DFT results

Formula; Space group; Case; Functional; Remark; Result
Fd-3m Si with [Tl_Si] = 1.5×10²¹ cm⁻³ (3.12% of lattice sites); -; periodic dopants in charge state q = 0, undoped lattice parameters from r2SCAN, w/o SOC; TASK on r2SCAN geometries; not checked against measurements; "ΔEV on doping (host-core aligned) 0.382 eV; retained spectral weight at the valence band maximum (VBM) 79 %; Tl contribution to the valence band maximum 12 %; dopant-induced CB edge shift (host-core reference) 0.106 eV; unfolded weight at the conduction band edge Ec 95 %; fraction of the conduction band edge state on thallium 4.3 %"
gaseous ZrCl2(OH); -; name: dichloro(hydroxo)zirconium; r2SCAN-D4//ωB97X-D3(BJ); not checked against measurements; "vertical IP 7.56 eV; adiabatic ionization energy 7.32 eV; vertical electron affinity 0.67 eV; EA_adiab 0.82 eV; vertical photodetachment energy of the anion 1.04 eV"
antipolar orthorhombic (Pbca) HfO2 with uncompensated vacancies on 6.25% of the O sites; -; stress-free, Hf32O60 cell; HSE06 on r2SCAN+rVV10 geometries; not checked against measurements; computed energy gap (counting any defect levels) 1.72 eV
a-In–Ga–Zn–O with cation ratio In:Ga:Zn = 5:1:3; -; "O atom (bonded to 1 In, 1 Ga and 2 Zn; 2.86 Å from the defect) at an O vacancy (charge 0; the missing O was bonded to 2 In, 1 Ga and 1 Zn; nearest metals Ga at 1.8 Å, In at 2.1 Å, In at 2.1 Å, Zn at 2.5 Å and Ga at 3.5 Å)"; LAK on r2SCAN geometries; "such values missed their lab check; a learned potential made the glass"; ¹⁷O quadrupole coupling C_Q (eQV_zz/h) -3.04 MHz
Si3Ge (P-4m2) with B on 2.08% of the Si sites (7.5×10²⁰ cm⁻³); -; ordered alloy, periodic array of neutral dopants, site beside 4 Si, at the undoped r2SCAN lattice, site symmetry -42m, no spin-orbit coupling; r²SCAN; "the same calculation in HSE06 missed its lab check; another form is close in energy, and other methods may prefer it"; "computed carrier-induced bandgap shift at matched hole density (undoped host, uniform neutralising background) 0.016 eV; optical effective mass of the undoped host with the same number of holes in a jellium background 0.345 m_e; unscreened free-carrier plasma energy of the dopant-free host under p-type jellium doping to the same carrier concentration 1.74 eV"
anatase (TiO₂); -; vanadium dopant on a Ti site, lowest formation energy configuration for each q; HSE06; "the supercell may bias an open shell's anisotropy; not checked against measurements"; "thermodynamic transition level ε(+1/0) relative to the valence band maximum at a hydrostatic volumetric strain of -1.5% 2.099 eV; (+1/0) charge transition level above the VBM at -2% biaxial strain in the (001) plane 2.242 eV; (+1/0) charge transition level above the VBM at -1% strain under uniaxial stress along [100], most favorable defect orientation 2.098 eV"
ZnTe; F-43m, No. 216; N dopant on a Te site; HSE06 + a hydrogenic model with r2SCAN's band mass; "spin-orbit coupling matters here, and is left out; not checked against measurements"; "(0/−) charge transition level above the VBM 0.07 eV; (0/−) charge transition level below the CBM 2.25 eV"
an isolated pair of neutral Be and Cr atoms; -; lowest electronic state found, head-on collision, by centre-of-mass energy; scalar-relativistic Hartree-Fock; not checked against measurements; "minimum approach distance at an energy of 1 eV 1.985 Å; minimum approach distance at an energy of 3 eV 1.684 Å; minimum approach distance at an energy of 10 eV 1.259 Å; minimum approach distance at an energy of 30 eV 0.931 Å; minimum approach distance at an energy of 100 eV 0.677 Å; minimum approach distance at an energy of 300 eV 0.4642 Å"
cubic diamond (C); -; Ba on a lattice site; r2SCAN with HSE06 band edges; not converged with the cell's size; "zero-phonon line (ZPL) for electron capture at q = +1 3.45 eV; Franck-Condon shift dFC for capture of an electron by a center of charge +1 0.27 eV; mean energy of the phonons coupled to electron capture by a center of charge +1 79 meV; S (Huang–Rhys, lower bound) for e⁻ capture at q = +1 3.5; classical electron capture barrier ΔEb (initial charge +1) 9.23 eV; spectral width of the emission at room temperature (e⁻ capture, initial q = +1) 0.36 eV"
dehydrated amorphous SiO₂ with strained, exposed Si sites and 1.4 free OH/nm²; -; "surface Si atom (bonded to 4 O, and to O of the adsorbate; 1.5 Å below the adsorbate-free surface's top heavy atom) beside intact adsorbed iPrOH, 0.69 nm⁻² coverage"; r2SCAN ΔSCF on r2SCAN+rVV10 geometries; "its lab check passed, but had no case like this; one small patch, and a learned potential made the glass; the surface is metastable, as it has a lower form; at best metastable, as a reacted form is lower"; "Si 2p3/2 XPS peak position on a binding-energy scale zeroed at the adsorbate-free surface's vacuum level and calibrated with one measured line 109.57 eV; Si 2p3/2 chemical shift referenced to the substrate's own Si 2p3/2 line 0.76 eV; Si 2p3/2 CLS in the initial-state approximation, relative to the substrate peak 0.94 eV; ΔBE_final(Si 2p3/2) vs. substrate peak -0.18 eV"
interstitial Ga inside the layer of free-standing monolayer GaTe; -; -; rev-vdW-DF2; such values missed their lab check; "(+/−) charge transition level above the VBM 1.02 eV; (+/−) charge transition level below the CBM 0.43 eV; (+1/-1) transition level referenced to vacuum -4.47 eV"
gas-phase oxidative-addition pathway from Ni(CO)₃ + CH₃OH to NiH(CH₃O)(CO)₃; -; -; transition-state theory with Eckart tunneling on ωB97M-V//ωB97X-D3(BJ); "this method missed its lab check on rates; a far lower saddle may exist; may be far slower at low pressure"; "log10 per-collision reaction probability (HPL, 100 °C) -28.5; log10 per-collision reaction probability (HPL, 200 °C) -23.4; log10 per-collision reaction probability (HPL, 300 °C) -20.1; log10 per-collision reaction probability (HPL, 400 °C) -17.7"
a-InGaZnO₄ model prepared by cooling at 270 K/ps; -; Zn atom (bonded to 5 O at 1.94 to 2.19 Å), no defects, quench #8; HSE06 on r2SCAN geometries; "such values missed their lab check; a learned potential made the glass"; C_Q(⁶⁷Zn) -23.7 MHz
H-terminated Si(111); -; reaction SiHCl(g) + H* → SiH2Cl* (insertion in a surface bond) at a surface Si atom, slab area 1.15 nm² per cell; r2SCAN+rVV10; its k-points omit Γ, so the gap may be too wide; "slab HOMO energy vs. vacuum before reaction -5.00 eV; E_LUMO of the slab vs. vacuum (before the step) -3.74 eV"
PtNbGe; Pnma, No. 62; crystal structure from r2SCAN, cell edges b, a, c in order of increasing length; LAK; -; "ρλ along the a axis at constant λ 21.4 ×10⁻¹⁶ Ω m²; resistivity–mean free path product for transport along b, constant-λ approximation 22.0 ×10⁻¹⁶ Ω m²; product of bulk resistivity and electron mean free path for current along c, with constant mean free path 18.4 ×10⁻¹⁶ Ω m²; resistivity times electron mean free path (same λ for all states, from the directional mean of the conductivity) 20.5 ×10⁻¹⁶ Ω m²"
polar orthorhombic (Pca21) Hf₀.₅Zr₀.₅O₂ with La on 6.25% of the cation sites and compensating vacancies on 1.56% of the O sites; -; biaxially strained (+3%) (111) film, single Hf₁₅Zr₁₅La₂O₆₃ SQS, coherent polarization reversal, O-crossing path through Pbcm (cation planes traversed); r²SCAN; not checked against measurements; "transition-state energy for polarization switching, relative to the initial polar state 169.6 meV per formula unit; energy offset of the reversed-polarization state from the starting state, without dopant migration 3.1 meV per formula unit; spontaneous polarisation along c, taken as half the switched charge 79.6 μC/cm2"
F/NH-terminated amorphous Si₃N₄ (4.3 F nm⁻², 4.3 NH nm⁻²); -; reaction N-H* + RuO4 → N-RuO3(OH)*, 1.16 nm² supercell, gas pressure 10 Pa; transition-state theory on r2SCAN+rVV10; "this method missed its lab check on sticking probabilities; a lower path may exist; its edge-sharing tetrahedra may be unusually reactive; one patch of a glass that a learned potential made; the slab has a lower form; with estimated vibrations"; "log10 of the prefactor of the reaction from the adsorbed state in s⁻¹ at 250 °C 11.1; log10 k_fwd (k_fwd in s⁻¹, adsorbed reactant) at 250 °C -6.5"
outdiffusion of atomic oxygen at the aluminum/scandium-terminated Al₃Sc(111) surface; -; least strongly bound atom of the O adlayer (4.6 nm⁻², 4 per cell), from its lowest-energy site within 2.15 Å below the surface to its lowest-energy adsorption site, other adatoms remaining on the surface; r2SCAN+rVV10 on rescaled rev-vdW-DF2 geometries; not checked against measurements; zero-point-exclusive overall barrier height 0.13 eV
gaseous SeBr2; -; name: selenium dibromide; binary-encounter-Bethe (BEB) theory on Hartree-Fock orbitals with an ωB97M-V threshold; not checked against measurements; "peak electron-impact TICS 11.9 Å²; electron energy at the ionization cross section maximum 60 eV"
Ge-substituted Pca2₁ ZrO₂, 6.25% of cation sites; -; in-plane lattice fixed to the polar phase's (111) plane at +2% biaxial strain, most stable orientation of this phase, one Zr₃₀Ge₂O₆₄ special quasirandom structure; r2SCAN+rVV10; "not checked against measurements; the best-oriented polar phase is strongly distorted"; "shortest lattice parameter of the pseudocubic cell 5.074 Å; second-longest pseudocubic lattice parameter 5.088 Å; max(apc, bpc, cpc) 5.346 Å"
polar orthorhombic (Pca21) Hf₀.₅Zr₀.₅O₂ with Sc on 6.25% of the cation sites and compensating vacancies on 1.56% of the O sites; -; biaxially strained (+3%) (001) film, single Hf₁₅Zr₁₅Sc₂O₆₃ SQS, coherent polarization reversal, O-crossing path through Pbcm (cation planes traversed); r²SCAN; not checked against measurements; "transition-state energy for polarization switching, relative to the initial polar state 178.4 meV per formula unit; energy offset of the reversed-polarization state from the starting state, without dopant migration 3.3 meV per formula unit; spontaneous polarisation along c, taken as half the switched charge 74.5 μC/cm2"
clean NiAl(110); -; F atom (bonded to 2 Al of the surface) of reacted WF6 (split into F5W (on Al and Ni) and F (on Al)), 1.08 nm⁻² coverage; r2SCAN on r2SCAN+rVV10 geometries; other products may be lower; "F Bader charge (ground state) -0.93 e; Bader atomic charge q(F) in the core-hole final state, hole charge counted -0.15 e; Bader electrons gained by the adsorbate upon core-hole creation (overestimates the charge transfer) 0.33"
m-HfO₂; -; interstitial N, charge 0, spin 1/2, about C1 symmetry, nucleus: Hf with 7 O at 2.07 to 2.30 Å and 1 N at 2.21 Å, 2.21 Å from the atom with the most spin; HSE06; -; "∫(ρ↑ − ρ↓) dV over the atom's Voronoi cell -0.007 electrons; d-projected spin magnetization within the atom's PAW sphere -0.008 electrons"
amorphous MoO₃ slab with a surface OH density of 4.1 per nm², modeling the native oxide on molybdenum; -; reaction O-H* + HfCl4 → O-HfCl3* + HCl, simulation cell cross-section 1.46 nm²; optB88-vdW//r2SCAN+rVV10; "r2SCAN+rVV10 missed its lab check on barriers; one patch of a glass that a learned potential made"; "ETS − EIS, with the adsorbed state as initial state (IS) 0.44 eV; transition-state energy relative to the separated reactants -0.66 eV"
an O vacancy in amorphous In-Ga-Zn oxide (In:Ga:Zn = 1:3:2); -; 168-atom sample no. 7; r²SCAN; "a learned potential made the glass; not checked against measurements"; "average energy across every O site after local relaxation only, relative to the most stable form found, +2 charge state 1.56 eV; site-to-site standard deviation of the energy across all O sites, charge state +2, local relaxation only 0.68 eV"
wurtzite GaN; P63mc; Li on Ga's site, charge +1, spin 3/2, about Cs symmetry, nucleus: Ga with 4 N at 1.93 to 1.95 Å, 1.95 Å from the atom with the most spin; HSE06; "a lower, rearranged state exists; the ground state is unsure"; "⁶⁹Ga quadrupole coupling constant 14.6 MHz; EFG asymmetry parameter η 0.34; ∫(ρ↑ − ρ↓) dV over the atom's Voronoi cell -0.007 electrons; s-orbital spin population in the atom's PAW sphere -0.005 electrons; local p-channel spin population (PAW-sphere projection) -0.011 electrons; d-projected spin magnetization within the atom's PAW sphere 0.008 electrons"
the gas-phase dissociation CBr3I → CBr3 + I; -; -; ωB97M-V//ωB97X-D3(BJ); not checked against measurements; 0 K bond dissociation energy 1.60 eV
one Rh atom on free-standing monolayer h-BN with a six-atom hole (one ring) whose 6 rim atoms each carry one H; -; -; r2SCAN+rVV10; this method missed its lab check; "adsorption energy at the most stable site, relative to the isolated atom (positive = bound) 2.04 eV; saddle-point energy for passing through, measured from the free-atom limit -1.10 eV; energy at the most stable site relative to bulk Rh 3.75 eV; ETS for penetration vs. bulk Rh 4.69 eV; energy of the most strongly bound site measured from the adatom state on the pristine sheet -1.04 eV; ΔETS for passing through the sheet (ref. adatom on pristine sheet) -0.10 eV"
Si₀.₅Ge₀.₅(100)-(2×1), with one Cl on each dimer atom; -; "etch step (*Si)GeCl3 → *SiCl + GeCl2(g) (GeCl2 leaving; once the site has reacted with 2 Cl2), one Ge at the site coordinated before the step to Cl at 2.17, 2.17 and 2.17 Å and Si at 2.52 Å, 1.22 nm² simulation cell"; r2SCAN+rVV10; "this method missed its lab check on barriers; includes the strain of a crowded layer; one random arrangement of the alloy"; "barrier height above an intermediate 0.24 eV; reverse barrier height referenced to the adsorbed products 0.73 eV; highest overall barrier between any state and a later state, with the desorption step counted 0.38 eV"
interstitial N at the coincidence interface of Si-terminated CoSi2(111) with β-Si3N4(0001); -; one solute atom per 0.49 nm², matched at 4:1 surface cells, rotated by 0°, Si3N4 strained by -1.2% and -1.2%; r²SCAN; "not checked against measurements; an idealized interface, with no sites tried inside the Si3N4; may not be fully relaxed; the fracture surfaces are metastable; includes a transfer of charge that parted faces wouldn't have"; free surface segregation energy, bulk CoSi₂ interstitial site → Si₃N₄ fracture surface (negative when surface-bound) -0.82 eV
In₂O₃ in the amorphous phase; -; "In atom (neighbours O at 2.03, 2.05, 2.06 and 2.12 Å; nearest metal In at 3.33 Å; 2.32 Å from the defect) at an O vacancy (charge +2; the missing O was bonded to 4 In; nearest metals In at 2.2 Å, In at 2.3 Å, In at 2.3 Å, In at 2.7 Å and In at 3.6 Å)"; HSE06 on r2SCAN geometries; "such values missed their lab check, which had only other elements; a learned potential made the glass; includes a lasting rearrangement of the glass"; "¹¹⁵In NMR quadrupolar coupling parameter C_Q 175 MHz; EFG asymmetry parameter η 0.24"
gaseous pyrrolidine; -; -; ωB97X-D3(BJ); -; ZPE 3.560 eV